Simulation summary

At the PET-OMat-S (machine-learned potential) level, Zr2Pd2Au (space group Cmcm) (remark: without LO-TO splitting) shows a highest zone-center phonon of 194 cm-1.